## ligand-exchange pathway from Ga(C2H5)3 + In(CH3)3 to Ga(C2H5)2(CH3) + In(C2H5)(CH3)2 in the gas phase
r2SCAN-D4//ωB97X-D3(BJ) results
remark: not checked against measurements
ΔH of reaction at 298 K: 0.6 kJ mol⁻¹

## reaction of Cu(iPr-amd) with O in the gas phase to form Cu(CH3CH(CH3)NC(CH2)NCH(CH3)CH3) + OH, iPr-amd: N,N'-diisopropylacetamidinate
transition-state theory with Eckart tunneling on ωB97M-V//ωB97X-D3(BJ) results
remark: not checked against measurements; in ωB97M-V at 300 °C it's limited by collisions, so only an upper bound; overstated, as the saddle lies below the reactants; the pair may be trapped as a complex
log10 of the ratio of reaction rate to collision rate at 100 °C in the high-pressure limit: 0.0
log10 of the ratio of reaction rate to collision rate at 200 °C in the high-pressure limit: 0.0
log10 of the ratio of reaction rate to collision rate at 300 °C in the high-pressure limit: 0.0
log10 of the ratio of reaction rate to collision rate at 400 °C in the high-pressure limit: 0.0

## the aqueous cleavage of the Si-O bond of SiF3-OHf(OH)3 (a cluster model of a silicate of Hf) by acid hydrolysis with H3O⁺, 3 further explicit waters, etchant at 1 mol/L, associative path
ωB97M-V/C-PCM//B3LYP-D4 results
remark: this method missed its lab check; includes the metal's uptake of water; the metal may hold too few waters; forms with a further bridge, which can be much lower, were left out
Gibbs free energy of the product complex relative to the separated reactants at 25 °C: -39.8 kJ mol⁻¹

## β-silicon nitride, missing N atom complexed with Hf substituting for Si, nitrogen site having 3 silicon neighbours, mean distance 1.73 Å, excess of spin-up over spin-down worth 0 μB at charge +3 and 1 μB at charge +2, charge +2 relaxed to a metastable form
HISS results
remark: one charge is never the lowest (negative U)
ΔQ in the one-dimensional configuration coordinate diagram (+3/+2): 3.61 amu^½ Å
maximum displacement of any atom between the q = +3 and q = +2 geometries: 0.61 Å

## Ga-Zn-O in the amorphous phase (Ga:Zn at. ratio 1:5), O atom (bonded to 1 Ga and 2 Zn; to 1 Ga and 3 Zn without the defect; 3.38 Å from the defect) at interstitial H (charge +1; as a hydroxyl; nearest metals Zn at 2.5 Å, Zn at 2.5 Å, Ga at 2.7 Å, Zn at 2.9 Å and Zn at 3.3 Å)
r²SCAN results
remark: not checked against measurements; a learned potential made the glass; without the cell's charged background, about 0.2 eV higher per unit of positive charge; with the core hole its sign may differ
O 1s binding energy shift in the initial-state approximation, relative to the O mean in the pristine film: 0.10 eV
initial-state O 1s core-level binding energy shift relative to the same atom in the defect-free structure: -0.08 eV

## gallium nitride (No. 186), cleavage along a (10-10) plane doped with P at N sites, WZ phase, P coverage of the plane 1.51 nm⁻² = 1 per 4 primitive surface cells, cell charge q = 0, interlayer distance at the cut 1.84 Å, both surfaces Ga–N terminated
r2SCAN+rVV10 on r2SCAN geometries results
remark: not checked against measurements
segregation energy per P atom from the bulk to the relaxed fracture surface (negative for an embrittler): -2.18 eV
change in relaxed work of separation ΔW_sep/W_sep,0 relative to the pure crystal: -12.8 %
relaxed cleavage energy (sum over both faces): 3.60 J/m^2

## In-Ga-O in the amorphous phase (In:Ga at. ratio 1:5), O atom (bonded to 1 In and 2 Ga; to 3 Ga without the defect; 2.91 Å from the defect) at an O vacancy holding one H (charge -1; as H on metal; the missing O was bonded to 1 In and 2 Ga; nearest metals In at 1.9 Å, Ga at 2.0 Å, Ga at 2.8 Å, Ga at 3.5 Å and Ga at 3.6 Å)
LAK on r2SCAN geometries results
remark: such values missed their lab check; a learned potential made the glass; it may ionize in a larger cell; metals trap two of the electrons, and in HSE06 such forms are almost never as stable as charge +1
¹⁷O C_Q: 4.77 MHz

## tungsten (No. 229), vacancy-assisted Sc migration, on the W sublattice, in a pair with one W vacancy
r²SCAN results
remark: this method missed its lab check on differences between solutes
Q with thermal equilibrium vacancies: 5.40 eV
activation energy for diffusion with a frozen-in vacancy concentration: 1.79 eV

## borophosphosilicate glass (Si28B6P4O75, B:P:Si = 3:2:14), reaction Si-O + CH3OH → Si-OCH3 + H-O of one molecule with one Si-O bond, at one 1.63 Å bond selected for a low transition-state energy, attacked Si coordinated by 4 O, leaving O by 1 P and 1 Si, Si–O–P angle 151°
rev-vdW-DF2 on r2SCAN+rVV10 geometries results
remark: the same calculation in r2SCAN+rVV10 missed its lab check on reaction energies; the glass is a bond-switching model
E(product) − E(empty glass) − E(free molecule): -0.45 eV

## C dangling bond (backed by three Si, a C adatom over a second-layer C) near the interface of SiO2 on the polar faces of 4H-SiC (model 2), 0.5 Å into the amorphous SiO2 from interface 1, the Si face, (0001), of 4H-SiC against SiO2, total charge 0, reaction: C• + H2 → C-H + H
RPBE results
remark: one path at one site in one model; the released atom ends up bonded, not free; the same calculation in HSE06 missed its lab check
forward reaction barrier: 0.15 eV
reverse activation energy: 2.56 eV
ΔE_rxn: -2.41 eV

## Ga-Zn-O in the amorphous phase (Ga:Zn at. ratio 1:1), Ga atom (bonded to 4 O; 3.69 Å from the defect) at an O vacancy (charge +2; the missing O was bonded to 1 Ga and 2 Zn; nearest metals Zn at 2.5 Å, Zn at 2.5 Å, Ga at 2.8 Å, Ga at 3.1 Å and Ga at 3.4 Å)
r²SCAN results
remark: not checked against measurements; a learned potential made the glass; includes a lasting rearrangement of the glass; without the cell's charged background, about 0.2 eV higher per unit of positive charge; with the core hole its sign may differ
Ga 1s binding energy shift in the initial-state approximation, relative to the Ga mean in the pristine film: 0.31 eV
initial-state Ga 1s core-level binding energy shift relative to the same atom in the defect-free structure: -0.12 eV

## SiF3* → SiF2* + F* on Co/Si-terminated CoSi2(110)
rev-vdW-DF2 results
breaking Si-F bond distance at the TS: 2.58 Å
absolute value of the transition-state imaginary frequency, frozen slab: 40 cm-1
transition-state net Bader charge of the adsorbate: -0.61 e
change in forward activation energy on including zero-point energy: -0.03 eV

## monoclinic (P21/c) Hf0.5Zr0.5O2 with Ba on 3.12% of the cation sites and compensating vacancies on 1.56% of the O sites, clamped to the polar phase's (111) plane at +2% biaxial strain, in its own lowest orientation, one quasi-random Zr16Hf15BaO63 cell
LDA results
remark: not checked against measurements
energy relative to the polar orthorhombic Pca2_1 film: -10.2 meV per formula unit

## the reaction RuHF4* + H* → RuF4* + H2* on Al/Ru-terminated RuAl(110)
optB88-vdW//rev-vdW-DF2 results
remark: this method puts whole depositions too far uphill
surface reaction energy ΔE, each adsorbate in its own cell: -0.35 eV

## clean AlAs(110), reaction Sb(CH3)3(g) → Sb(CH3)2* + CH3* (dissociative adsorption; Sb(CH3)2 goes to the As atom and CH3 to the Al atom) at two bonded surface atoms (bare Al and bare As), 1.36 nm² cell
HSE06-D3(BJ)//r2SCAN+rVV10 results
remark: r2SCAN+rVV10 missed its lab check on barriers; a higher saddle may lie on the way
activation energy E_a measured from the adsorbed state: 1.69 eV
transition-state energy relative to the separated reactants: 0.15 eV
reverse activation energy: 2.15 eV

## Ni at the coincidence interface of Mo(110) with N-terminated WC-type TaN(0001), one solute atom per 1.05 nm², matched at 15:14 surface cells, rotated by 0.4°, TaN strained by 1.4% and -0.7%
RPBE results
remark: the same calculation in r2SCAN missed its lab check; an idealized interface, with no sites tried inside the TaN; the fracture surfaces are metastable
change in ideal work of separation per segregant atom, Rice-Wang thermodynamic model, segregant on the Mo fracture surface (negative if embrittling): -0.84 eV